Computed values

| formula | space group | method | p-type power factor anisotropy at room temperature (AMSET, best-axis peak over worst-axis value at the same doping) | maximum p-type power factor along the best axis at room temperature from AMSET [μW/(cm K²)] | hole conductivity σp from AMSET (10¹⁹ holes/cm³, 300 K) [S/cm] | hole drift mobility μ computed using AMSET at a carrier density of 10¹⁹ cm⁻³ and 300 K [cm²/(V s)] |
|---|---|---|---|---|---|---|
| ordered W₀.₈₇₅Mo₀.₁₂₅Se₂ | P6̄m2, no. 187 | AMSET without the carriers' screening of phonons (r²SCAN's bands fitted to HSE06's, with spin-orbit coupling) | 5.4 | 46.0 | 212 | 133 |